| Compound | Space group | System | Theory | Remark | Ionization potential [eV] |
|---|---|---|---|---|---|
| monoclinic In₃BAs₂Sb₂ | Cm | (010) surface plane, 8.4 Å film | DFT-r2SCAN | - | 4.92 |
| FrLuSe2 | - | (11-20) film, about 8 Å thick (on the ordered crystal's own axes), with Cs for the outermost Fr | DFT-r2SCAN | - | 4.35 |
| GaAl3N3As | P3m1 | (11-20) surface, 4.9 Å film | HSE03+SOC | - | 5.13 |
| rhombohedral IrF₃ (iridium(III) fluoride) | R3̄c | (112̄0) surface plane, 7.4 Å film | DFT-r2SCAN | - | 7.16 |
| tetragonal NaAuC₂ | P4/mmm | (110) surface plane, 7.9 Å film | HSEsol | - | 6.15 |
| hexagonal YH3O3 | P63/m | (0001) surface, 7.0 Å film | DFT-PBEsol | - | 5.62 |
| KNa2VO4 | I-42m | (100) surface, 8.6 Å film | r²SCAN+rVV10 | - | 6.49 |
| CsTlCu2Cl4 | I222 | (010) surface, 7.9 Å film | DFT (LDA) | - | 5.98 |
| monoclinic InSbSTe₂ | Pm | 2D sheet, 1 layer | r²SCAN+D3(BJ) | doubtful | 5.63 |
| TlCdInBr₆ | - | film with its surfaces parallel to the (112̄0) planes, about 10 Å thick, with I for the outermost Br | EV93 | - | 6.27 |
| monoclinic SnGe₅ | P2₁/m | (010) surface plane, 8.2 Å film, hydrogen-capped | vdW-DF2 | - | 4.83 |
| ScGeBiTe4 | R3m | sheet, 1 layer | DFT-HSE06 | doubtful | 6.19 |
| orthorhombic SrSnS₂ | Pmn2₁ | (010) surface plane, 11.8 Å film | DFT-r2SCAN | - | 2.90 |
| trigonal Y₃ScC₂Se₂ | P3m1 | (112̄0) surface plane, 7.3 Å film | DFT-r2SCAN | - | 3.71 |
| Sn₃Se₃S | - | neutral Sn monovacancy (next to 1 S and 3 Se) in a sheet, 28-atom cell | DFT-PBEsol | doubtful | 4.94 |
| rhombohedral Cs₄BeP₂ | R3̄m | (101̄0) surface plane, 8.6 Å film | DFT-HSE06 | - | 1.64 |